Calculated properties

KSrBiI6 (space group #149); r²SCAN; lowest optical phonon at the zone centre (negative if imaginary): 11.87 cm⁻¹; mean electronic relative permittivity: 3.710; long-wavelength refractive index (mean over directions): 1.926; birefringence (extraordinary less ordinary index): -0.087
Sr5Te3SSe (space group #8); SevenNet-0 (machine-learned potential); lowest optical phonon at the zone centre (negative if imaginary): 42.96 cm⁻¹
Ge4Sn (space group #12); PBEsol; lowest optical phonon at the zone centre (negative if imaginary): 50.33 cm⁻¹; mean lattice thermal conductivity at 300 K: 19.77 W/(m K); mean lattice thermal conductivity at 300 K with a single isotope of each element: 21.09 W/(m K)
Ba3OS2 (space group #164), +1.6% uniaxial strain along [1-100]; HSE06; lowest optical phonon at the zone centre (negative if imaginary): 20.87 cm⁻¹
Cd2HgZnSe3S (space group #25), +2.4% biaxial strain in the (001) plane, other dimensions held; Stillinger-Weber (force field); lowest optical phonon at the zone centre (negative if imaginary): 62.91 cm⁻¹
Hf2SiN4 (space group #164); SevenNet-0 (machine-learned potential); lowest optical phonon at the zone centre (negative if imaginary): -26.49 cm⁻¹
BaTiMnP2O (space group #47); r²SCAN; lowest optical phonon at the zone centre (negative if imaginary): 70.71 cm⁻¹
CsAgHfF6 (space group P312), +2.25% shear strain between [1-100] and [11-20]; PET-OMat-S (machine-learned potential); lowest optical phonon at the zone centre (negative if imaginary): 29.65 cm⁻¹
Pb3Ge2Se2Te3 (space group #160); PET-OMAD-S (machine-learned potential); lowest optical phonon at the zone centre (negative if imaginary): -27.04 cm⁻¹
Ta2IrCo3 (space group #166); HISS (remark: doubtful: the cells may be in different spin or electronic states, so their differences needn't come from the stated change); lowest optical phonon at the zone centre (negative if imaginary): 107.2 cm⁻¹
Pd2In3 (space group #164), -2% uniaxial strain along [11-20]; PET-OMat-S (machine-learned potential); lowest optical phonon at the zone centre (negative if imaginary): 77.03 cm⁻¹
delafossite PdCoO2 (space group R-3m), +1.5% uniaxial strain along [1-100], other dimensions held; MACE-MPA-0 (machine-learned potential); lowest optical phonon at the zone centre (negative if imaginary): 93.47 cm⁻¹